Computed values

[LDA] NbAu3Zn2 (P4/mmm) (remark: doubtful: it includes the strain energy of another functional's geometry): formation energy from the elements = -0.22 eV per atom
[vdW-DF3-opt1] TiMo2S2Se4 (P3m1): formation energy from the elements = -0.91 eV per atom
[MACE-MPA-0 (machine-learned potential)] HfNb2Mo intermetallic (Immm): formation energy from the elements = -0.07 eV per atom
[r2SCAN] K3RbCl8F4 (I4/mmm): formation energy from the elements = -1.54 eV per atom
[PET-MAD-S 1.6 (machine-learned potential)] Pd6AuPt intermetallic (P4/mmm): formation energy from the elements = -0.04 eV per atom
[LDA] rubidium silver chloride (Rb2AgCl) (Cmcm): formation energy from the elements = -1.04 eV per atom
[HSE06] CdSc4Ir2 intermetallic (R-3m): formation energy from the elements = -0.80 eV per atom
[r2SCAN] W2GePt3 (Cm): formation energy from the elements = -0.06 eV per atom
[MS0] lithium cadmium indium selenide (LiCd2InSe4) (I-42m): formation energy from the elements = -0.79 eV per atom
[MACE-MPA-0 (machine-learned potential)] Ta3PtS4Te4 (R3m): formation energy from the elements = -0.60 eV per atom
[r2SCAN] Mo4IrRhNi2 intermetallic (P4/mmm): formation energy from the elements = -0.09 eV per atom
[LDA] CaMg3La2Pt4 intermetallic (C222): formation energy from the elements = -0.83 eV per atom
[r2SCAN] Au4AgCuAl2 intermetallic (R-3m) (remark: doubtful: it includes the strain energy of another functional's geometry): formation energy from the elements = -0.23 eV per atom
[LDA] Cd4Sn2STe5 (P3m1): formation energy from the elements = -0.30 eV per atom
[r2SCAN] yttrium niobium vanadium oxide (Y2NbVO8) (I-4m2): formation energy from the elements = -3.37 eV per atom
[LDA] Fe2Al intermetallic (P-3m1): formation energy from the elements = -0.25 eV per atom
[PBEsol] magnesium molybdenum oxide (Mg2MoO4) (C2/c): formation energy from the elements = -2.11 eV per atom
[WC] La2STeH2 (P-3m1): formation energy from the elements = -1.54 eV per atom
[RPA@PBEsol] LiCoSe2 (R-3m) (remark: doubtful: it includes the strain energy of another functional's geometry): formation energy from the elements = -0.68 eV per atom
[HSE06] magnesium manganese oxide (Mg7MnO8) (P4/mmm) (remark: doubtful: it includes the strain energy of another functional's geometry): formation energy from the elements = -2.72 eV per atom
[HSE06] LuCuSSe (C2/m): formation energy from the elements = -1.47 eV per atom
[PBEsol] V2Ru3 intermetallic (I4/mmm): formation energy from the elements = -0.15 eV per atom
[OFR2] potassium ruthenium oxide (KRuO3) (P2_1/c) (remark: doubtful: it includes the strain energy of another functional's geometry): formation energy from the elements = -1.28 eV per atom
[r2SCAN] rubidium chromium selenide (RbCrSe2) (R-3m): formation energy from the elements = -1.10 eV per atom
[LDA] lithium bismuth sulfide (LiBiS) (P2_1/m): formation energy from the elements = -0.76 eV per atom
[r2SCAN] Ti3Te2Se (R32): formation energy from the elements = -0.86 eV per atom
[PET-OMat-S (machine-learned potential)] PbZnSn2SeS3 (Cm) (remark: doubtful: it relaxed to a cell whose proportions differ from the given one's by over 8%): formation energy from the elements = -0.45 eV per atom
[PBEsol] AgSc2CSn (P4/mmm): formation energy from the elements = -0.39 eV per atom
[WC] Cd3BN3 (P4/mmm): formation energy from the elements = 0.01 eV per atom
[PBEsol] Zr3O (R32): formation energy from the elements = -1.50 eV per atom
[rMS-RPBEl] KNaSrCaI6 (R3) (remark: doubtful: it includes the strain energy of another functional's geometry): formation energy from the elements = -1.58 eV per atom
[r2SCAN] BiSO (I4/mmm): formation energy from the elements = -0.89 eV per atom